tetragonal CuMg2GaS4 (space group #121) was studied in r2SCAN meta-GGA, where its vib. free energy (50 K) equals 43 meV/atom, its vib. free energy (100 K) equals 40 meV/atom, its vib. free energy (200 K) equals 25 meV/atom, its vib. free energy (298 K) equals 1 meV/atom, its vib. free energy (600 K) equals -113 meV/atom and its vib. free energy (1000 K) equals -323 meV/atom. Within r2SCAN meta-GGA, tetragonal Sc11Ge10 (space group #139) (at 300 K) is found to have a median mean free path of heat-carrying phonons of 31 nm, a median group velocity of heat-carrying phonons of 3.0 km s⁻¹ and a median heat-carrier lifetime of 8.6 ps. Within HSE06 with spin–orbit coupling, conduction electrons in tetragonal Sr3Ti2O5F4 (space group #139) is found to have a Seebeck coefficient at 900 K and a carrier concentration of 1e+18 cm⁻³ of -686 μV/K, a Seebeck coefficient at 900 K and a carrier concentration of 1e+19 cm⁻³ of -489 μV/K, a Seebeck coefficient at 900 K and a carrier concentration of 1e+20 cm⁻³ of -300 μV/K and a Seebeck coefficient at 900 K and a carrier concentration of 1e+21 cm⁻³ of -161 μV/K. monoclinic La3SbO3 (space group #12) was studied in r2SCAN meta-GGA, where its rms displacement of La along the a axis at 298 K equals 0.085 Å, its b-axis RMS displacement of La at 298 K equals 0.077 Å, its rms displacement of La along c at 298 K equals 0.085 Å, its rms displacement of Sb along the a axis at 298 K equals 0.095 Å, its b-axis RMS displacement of Sb at 298 K equals 0.086 Å and its rms displacement of Sb along c at 298 K equals 0.093 Å. rhombohedral CoIn2GeO6 (space group #146) (at 300 K) was studied in r2SCAN+U, where its κL,a equals 9.6 W/m-K, its κL,b equals 9.6 W/m-K and its lattice thermal conductivity along [001] equals 9.4 W/m-K. Within r2SCAN meta-GGA, cubic Co23B6 (space group #225) is found to have a pressure dependence ∂νi/∂P of the highest-frequency vibration of 4.3 cm-1/GPa, a mode Grüneisen parameter γ of the highest optical phonon of 1.73, a lowest Grüneisen parameter among modes from 50 cm-1 upward of 0.26 and a bulk modulus of 235 GPa. Conduction electrons in tetragonal AgIn3As2S2 (space group #115) was studied in HSE06 with spin–orbit coupling, where its Seebeck coefficient at 900 K and a carrier concentration of 1e+18 cm⁻³ equals -309 μV/K and its Seebeck coefficient at 900 K and a carrier concentration of 1e+19 cm⁻³ equals -155 μV/K. orthorhombic La3InS6 (space group #18) (at 600 K) was studied in r2SCAN meta-GGA, where its third- to second-order force ratio F3/F2 in percent at classical thermal displacements equals 25, its 4ph percentage of the scattering rate of heat-carrying modes equals 10 and its percentage of lattice thermal conductivity from wave-like tunnelling equals 38. trigonal CaMn2Sb2 (space group #164) (at 300 K) was studied in r2SCAN+rVV10, where its third- to second-order force ratio F3/F2 in percent at classical thermal displacements equals 22, its 4ph percentage of the scattering rate of heat-carrying modes equals 10 and its percentage of lattice thermal conductivity from wave-like tunnelling equals 1. Within r2SCAN meta-GGA, stannite Cu2BeSnS4 is found to have a temperature coefficient of the conduction band edge at 300 K (fixed lattice) of -0.15 meV/K, a fixed-lattice zero-point renormalisation of the conduction band edge of -43 meV and an electron–phonon renormalisation of the conduction band minimum at 300 K with fixed lattice parameters of -68 meV. Within r2SCAN meta-GGA, tetragonal MgGa2SiN4 (space group #121) is found to have a mean phonon frequency ⟨ω⟩ for Mg atoms of 351 cm^-1, a mean phonon frequency ⟨ω⟩ for Ga atoms of 240 cm^-1, a mean phonon frequency ⟨ω⟩ for Si atoms of 527 cm^-1 and a mean phonon frequency ⟨ω⟩ for N atoms of 614 cm^-1. monoclinic Ca2Mn2Si4O11(OH)4·2H2O (space group #5) was studied in r2SCAN+U and HSE06, where its longitudinal e_max equals 0.16 C/m², its maximum longitudinal piezoelectric strain constant equals 1.8 pC/N, its largest shear piezoelectric strain coefficient equals 3.3 pC/N, its hydrostatic d coefficient magnitude equals 0.7 pC/N, its max. longitudinal piezo voltage constant g equals 29.2 mV m/N and its max. thickness-mode k² equals 0.3 %. Within r2SCAN meta-GGA, Bi2MnS4 (space group C2/m) is found to have a highest phonon frequency ω_max of 304 cm^-1 and a highest zone-centre LO frequency of 304 cm^-1. Within r2SCAN with spin–orbit coupling, conduction electrons in tetragonal Cd2SnGeP4 (space group #82) is found to have a Seebeck coefficient at 300 K and a carrier concentration of 1e+18 cm⁻³ of -194 μV/K, a Seebeck coefficient at 300 K and a carrier concentration of 1e+19 cm⁻³ of -63 μV/K and a Seebeck coefficient at 300 K and a carrier concentration of 1e+20 cm⁻³ of -41 μV/K. Within r2SCAN meta-GGA, tetragonal ZnRuTeO6 (space group #102) is found to have an avg. on-site spring constant k of Zn of 162 N/m, an avg. on-site spring constant k of Ru of 520 N/m, an avg. on-site spring constant k of Te of 576 N/m and an avg. on-site spring constant k of O of 229 N/m. Within r2SCAN+rVV10, monoclinic AuSe2O5 (space group #15) is found to have a single-axis rms displacement u_rms (Au, 0 K) of 0.036 Å, a single-axis rms displacement u_rms (Se, 0 K) of 0.041 Å and a single-axis rms displacement u_rms (O, 0 K) of 0.064 Å.